DFT results

We ran r2SCAN+rVV10 on silver nickel vanadium sulfide (AgNi₂VS₄) (space group P-42m, No. 111) and found that its E_f is -0.66 eV atom⁻¹.
When Zr6Se3S (space group Amm2) is calculated with r2SCAN+rVV10, the E_f is -1.29 eV atom⁻¹.
We ran rSCAN on lithium yttrium telluride (LiYTe₂) (space group R-3m, No. 166) (remark: doubtful: it includes the strain energy of another functional's geometry) and found that its E_f is -1.54 eV atom⁻¹.
When TlInSeBr₆ (space group I-4, No. 82) is calculated with HSE06, the E_f is -0.49 eV atom⁻¹.
We ran r2SCAN-L on Na₂CdSiSe₄ (space group I-4, No. 82) and found that its E_f is -0.87 eV atom⁻¹.
When potassium iridium sulfide (KIrS₂) (space group R-3m, No. 166) is calculated with PET-OMat-S (machine-learned potential), the E_f is -0.43 eV atom⁻¹.
When the Ti-Rh-Cu-Al compound Ti₂RhCuAl₂ (space group P-6m2, No. 187) is calculated with TM, the E_f is -0.50 eV atom⁻¹.
When the Hf-Ti-Mo-Pd compound HfTiMoPd (space group P4mm, No. 99) is calculated with HSE06, the E_f is -0.47 eV atom⁻¹.
We ran r2SCAN+SOC on CaWF6 (space group P312) and found that its E_f is -3.09 eV atom⁻¹.
We ran r²SCAN on strontium silver copper sulfide (Sr₂AgCuS₄) (space group C2/m, No. 12) and found that its E_f is -1.20 eV atom⁻¹.
We ran PBEsol on In₃Al₂NP₄ (space group Imm2, No. 44) and found that its E_f is -0.36 eV atom⁻¹.
When AgBSe₂ (space group I-42d, No. 122) is calculated with SevenNet-l3i5 (machine-learned potential), the E_f is -0.07 eV atom⁻¹.
When Zr2NiP (space group Amm2) is calculated with HSE06, the E_f is -1.09 eV atom⁻¹.
When PoAlGaS₄ (space group I-4, No. 82) is calculated with PBEsol, the E_f is -0.65 eV atom⁻¹.
When the Hg-La-Sc-Cd compound HgLaScCd (space group F-43m, No. 216) is calculated with LDA, the E_f is -0.38 eV atom⁻¹.
When magnesium zirconium titanium oxide (Mg₂ZrTi₃O₁₀) (space group Cm, No. 8) is calculated with SevenNet-0+D3(BJ) (machine-learned potential), the E_f is -3.09 eV atom⁻¹.
We ran AM05 on Sc₆As₂PSe₃ (space group C2/m, No. 12) and found that its E_f is -1.63 eV atom⁻¹.
When Cs2MgPbTe4 (space group I-42m) is calculated with HSE06 (remark: doubtful: it includes the strain energy of another functional's geometry), the E_f is -0.81 eV atom⁻¹.
When Ba₂Ag₅AsSe₅S (space group Cm, No. 8) is calculated with BEEF-vdW, the E_f is -0.66 eV atom⁻¹.
When Cs₂MgIBr₃ (space group Immm, No. 71) is calculated with PBEsol, the E_f is -1.73 eV atom⁻¹.
When Ce₂N₂Se (space group P-3m1, No. 164) is calculated with HSE06, the E_f is -1.92 eV atom⁻¹.
We ran HSE06 on RuAl5 (space group P-3m1) (remark: doubtful: it includes the strain energy of another functional's geometry) and found that its E_f is -0.21 eV atom⁻¹.
When Fr2Cs3RbH6 (space group Cm) is calculated with r2SCAN+D3(BJ)-ATM+SOC, the E_f is -0.27 eV atom⁻¹.
We ran PBEsol on BaRuAsO₆ (space group P312, No. 149) (remark: not the ground state) and found that its E_f is -1.66 eV atom⁻¹.